Computed values

Within DFT (r2SCAN), MoMnCu6 intermetallic (space group P-6m2) (cell parameters taken from MoMnCo6) is found to have an average nearest-neighbor distance of 2.473 Å and an average Cu-site bond length (12 nearest neighbors) of 2.522 Å.

V4W3 (space group I4/mmm) (+3.6% shear strain between [110] and [001]) was studied in DFT (r2SCAN), where its average nearest-neighbor distance equals 2.593 Å, its minimum first-shell coordination distance d_min of W equals 2.572 Å and its longest W–X distance (X = first-shell neighbor) equals 3.134 Å.